r2SCAN-D4//ωB97X-D3(BJ) run on homogeneous gas-phase protolytic reaction between Ga(CH3)3 and HCl producing Ga(CH3)2Cl and CH4 (remark: the same calculation in ωB97M-V missed its lab check on activation energies) finished: activation enthalpy at 298 K (from separated reactants, singlet path) = -5.8 kJ/mol
ωB97M-V//ωB97X-D3(BJ) run on gas-phase reaction HfCl4 + C6H5OH → Hf(OC6H5)Cl3 + HCl, second reactant: a molecular model of a phenolic hydroxyl; surface modeled: an oxidised carbon mask, or a resist (remark: not checked against measurements) finished: activation enthalpy at 298 K (from separated reactants, singlet path) = 6.8 kJ/mol
PBE0-D3(BJ)//ωB97X-D3(BJ) run on gas-phase abstraction Ir(MeCp)(chd) + H → Ir(cyclo[CH2CHCHCHCHCH])(MeCp) + H2, chd: 1,3-cyclohexadiene (remark: the same calculation in ωB97M-V missed its lab check on activation energies) finished: activation enthalpy at 298 K (from separated reactants, doublet path) = 1.9 kJ/mol
ωB97M-V//PBE0-D3(BJ) run on the gas-phase reaction Ir(allyl)(C2H4)2 + NH3 → Ir(NH2)(C2H4)2 + propene (remark: not checked against measurements; the barrier from the reactants' complex may be much higher) finished: activation enthalpy at 298 K (one step, from separated reactants) = 115.1 kJ/mol, Gibbs energy of activation at 298 K and 1 bar (one step, from separated reactants) = 167 kJ/mol, Gibbs energy of activation at 500 K and 1 bar (one step, from separated reactants) = 201 kJ/mol, Gibbs energy of activation at 700 K and 1 bar (one step, from separated reactants) = 235 kJ/mol
ωB97M(2)//PBE0-D3(BJ) run on gas-phase reaction GeEt4 + NH3 → GeEt3(NH2) + C2H6 (remark: not checked against measurements; the barrier from the reactants' complex may be much higher) finished: activation enthalpy at 298 K (one step, from separated reactants) = 237.5 kJ/mol
PBE0-D3(BJ) run on gas-phase reaction WCp2H2 + H2O → WCpH2(OH) + CpH (remark: not checked against measurements; the barrier from the reactants' complex may be much higher) finished: activation enthalpy at 298 K (one step, from separated reactants) = 160.5 kJ/mol, activation entropy at 298 K and 1 bar (one step, from separated reactants) = -152 J/(mol K)
CCSD(T)//ωB97X-D3(BJ) run on the gas-phase oxidative addition RhCl(CO) + HI → RhHClI(CO) (remark: the same calculation in ωB97M-V missed its lab check on activation energies; its basis overbinds saddles with such heavy atoms, so the barrier is probably too low) finished: activation enthalpy at 298 K (from separated reactants, singlet path) = -59.2 kJ/mol
PBE0-D3(BJ) run on gas-phase reaction WF6 + SiH4 → WHF5 + SiH3F (remark: not checked against measurements) finished: activation enthalpy at 298 K (one step, from separated reactants) = 106.4 kJ/mol, activation entropy at 298 K and 1 bar (one step, from separated reactants) = -125 J/(mol K)
ωB97M-V//PBE0-D3(BJ) run on gas-phase reaction SiMe(NMe2)3 + HF → SiF(NMe2)3 + CH4 (remark: not checked against measurements; the barrier from the reactants' complex may be much higher) finished: activation enthalpy at 298 K (one step, from separated reactants) = 143.8 kJ/mol, Gibbs energy of activation at 298 K and 1 bar (one step, from separated reactants) = 192 kJ/mol, Gibbs energy of activation at 500 K and 1 bar (one step, from separated reactants) = 225 kJ/mol, Gibbs energy of activation at 700 K and 1 bar (one step, from separated reactants) = 257 kJ/mol
CCSD(T)//PBE0-D3(BJ) run on gas-phase reaction AlH2(dmap) → AlH2(CH3N(CH2)CH3) + CH3CHO, dmap: 1-dimethylamino-2-propoxide (remark: the same calculation in ωB97M-V missed its lab check on main-group barriers) finished: activation enthalpy at 298 K (one step) = 257.6 kJ/mol
r2SCAN-D4//PBE0-D3(BJ) run on the gas-phase reaction AsBr3 + NH3 → AsBr2(NH2) + HBr (remark: not checked against measurements; the saddle lies below the separated products; the barrier from the reactants' complex may be much higher) finished: activation enthalpy at 298 K (one step, from separated reactants) = 28.9 kJ/mol
PW6B95-D3(BJ)//ωB97X-D3(BJ) run on the gas-phase silylation InCl3 + Si2H6 → In(SiH3)Cl2 + SiH3Cl (remark: not checked against measurements) finished: activation enthalpy at 298 K (from separated reactants, singlet path) = 93.0 kJ/mol
ωB97M-V//PBE0-D3(BJ) run on gas-phase reaction SnH3Ph → SnH2 + C6H6 (remark: not checked against measurements) finished: activation enthalpy at 298 K (one step) = 222.2 kJ/mol, Gibbs energy of activation at 298 K and 1 bar (one step) = 225 kJ/mol, Gibbs energy of activation at 500 K and 1 bar (one step) = 227 kJ/mol, Gibbs energy of activation at 700 K and 1 bar (one step) = 229 kJ/mol
optB88-vdW//PBE0-D3(BJ) run on the gas-phase reaction Al(C2H5)2(CH3O) → AlH(C2H5)(CH3O) + C2H4 (remark: the same calculation in ωB97M-V missed its lab check on main-group barriers) finished: activation enthalpy at 298 K (one step) = 126.9 kJ/mol
ωB97M(2)//PBE0-D3(BJ) run on the gas-phase reaction ZnMe(iPr) → ZnHMe + propene (remark: not checked against measurements) finished: activation enthalpy at 298 K (one step) = 194.3 kJ/mol
ωB97M-V//PBE0-D3(BJ) run on gas-phase reaction TiCl3(OtBu) → TiCl3(OH) + Me2C=CH2 (remark: not checked against measurements) finished: activation enthalpy at 298 K (one step) = 156.1 kJ/mol, Gibbs energy of activation at 298 K and 1 bar (one step) = 153 kJ/mol, Gibbs energy of activation at 500 K and 1 bar (one step) = 151 kJ/mol, Gibbs energy of activation at 700 K and 1 bar (one step) = 150 kJ/mol
PW6B95-D3(BJ)//ωB97X-D3(BJ) run on the gas-phase ligand exchange SiCl(CH3)3 + AlCl3 → SiCl2(CH3)2 + Al(CH3)Cl2 (remark: not checked against measurements) finished: activation enthalpy at 298 K (from separated reactants, singlet path) = 116.1 kJ/mol
PBE0-D3(BJ)//ωB97X-D3(BJ) run on gas-phase oxygen transfer MoO2(acac)2 + CO → MoO(acac)2 + CO2, acac: acetylacetonate (remark: the same calculation in ωB97M-V missed its lab check on activation energies; spin-contaminated) finished: activation enthalpy at 298 K (from separated reactants, singlet path) = 100.4 kJ/mol
r2SCAN-D4//PBE0-D3(BJ) run on gas-phase reaction SiH3(tBu) → SiH2 + isobutane (remark: the same calculation in ωB97M-V missed its lab check) finished: activation enthalpy at 298 K (one step) = 263.6 kJ/mol
PW6B95-D3(BJ)//ωB97X-D3(BJ) run on exchange reaction TaI5(g) + SiH2Cl2(g) → TaClI4(g) + SiH2ClI(g) (remark: not checked against measurements) finished: activation enthalpy at 298 K (from separated reactants, singlet path) = 53.1 kJ/mol
r2SCAN-D4//PBE0-D3(BJ) run on gas-phase reaction W(OEt)6 + NH3 → W(NH2)(OEt)5 + EtOH (remark: not checked against measurements; the barrier from the reactants' complex may be much higher) finished: activation enthalpy at 298 K (one step, from separated reactants) = 98.7 kJ/mol
ωB97M-V//PBE0-D3(BJ) run on gas-phase reaction MoO2Cl2 + H2O → MoO2Cl(OH) + HCl (remark: not checked against measurements; the barrier from the reactants' complex may be much higher) finished: activation enthalpy at 298 K (one step, from separated reactants) = 48.6 kJ/mol, Gibbs energy of activation at 298 K and 1 bar (one step, from separated reactants) = 91 kJ/mol, Gibbs energy of activation at 500 K and 1 bar (one step, from separated reactants) = 120 kJ/mol, Gibbs energy of activation at 700 K and 1 bar (one step, from separated reactants) = 149 kJ/mol
r2SCAN-D4//ωB97X-D3(BJ) run on exchange reaction SnCl4(g) + BH3(g) → SnHCl3(g) + BH2Cl(g) (remark: not checked against measurements) finished: activation enthalpy at 298 K (from separated reactants, singlet path) = -13.3 kJ/mol
CCSD(T)//PBE0-D3(BJ) run on gas-phase reaction SiCl3(NHtBu) → SiCl3(NH2) + Me2C=CH2 (remark: not checked against measurements) finished: activation enthalpy at 298 K (one step) = 280.4 kJ/mol